1. lithium perchlorate (space group No. 62): r2SCAN net magnetization 0.00 Bohr magnetons per atom
2. InSbTe2 (space group R-3m): r²SCAN+rVV10 net magnetization 0.00 Bohr magnetons per atom
3. H6Mn3Ni (space group No. 166): r2SCAN net magnetization 1.05 Bohr magnetons per atom
4. Cu2Rb2S4Ti (space group No. 132): r2SCAN net magnetization 0.00 Bohr magnetons per atom
5. copper diphosphide (space group No. 29): HSE06 net magnetization 0.00 Bohr magnetons per atom
6. La2RhTl8 (space group No. 123): r2SCAN net magnetization 0.00 Bohr magnetons per atom
7. Bi2CsMg2Rb (space group No. 99): r²SCAN+rVV10 net magnetization 0.00 Bohr magnetons per atom
8. TiNi2 (space group I4/mmm): r2SCAN net magnetization 0.00 Bohr magnetons per atom
9. La2OsRuSi2 (space group No. 115): r2SCAN net magnetization 0.00 Bohr magnetons per atom
10. K5SbTe (space group P4/mmm): PBE net magnetization 0.00 Bohr magnetons per atom
11. CoF6MgMn (space group No. 35): r²SCAN+U net magnetization 0.00 Bohr magnetons per atom
12. BaK4S3 (space group No. 194): r²SCAN+rVV10 net magnetization 0.00 Bohr magnetons per atom
13. MnMoNd2O6 (space group No. 14): r²SCAN+U (remark: 4f moments left out) net magnetization 0.00 Bohr magnetons per atom
14. Ca2CrSiN4 (space group C2): r²SCAN+rVV10 (remark: the magnetic order is undecided) net magnetization 0.25 Bohr magnetons per atom
15. NNi3Sn (space group No. 221): r2SCAN net magnetization 0.00 Bohr magnetons per atom
16. GePdSc (space group No. 189): r2SCAN net magnetization 0.00 Bohr magnetons per atom
17. BaFeIO6 (space group No. 149): r2SCAN net magnetization 0.00 Bohr magnetons per atom
18. AcSbTe (space group No. 62): r²SCAN+rVV10 net magnetization 0.00 Bohr magnetons per atom
19. Cs2NiAs4 (space group Cccm): r2SCAN net magnetization 0.00 Bohr magnetons per atom
20. InS2Ta (space group No. 156): r²SCAN+rVV10 net magnetization 0.00 Bohr magnetons per atom
21. La2MnNi3 (space group No. 166): r2SCAN net magnetization 0.57 Bohr magnetons per atom
22. Fe2F5 (space group P2/m): r2SCAN net magnetization 0.00 Bohr magnetons per atom
23. B2H8O8Sr (space group No. 126): r²SCAN+rVV10 net magnetization 0.00 Bohr magnetons per atom
24. Gd6O7Se2 (space group No. 164): PBE net magnetization 0.00 Bohr magnetons per atom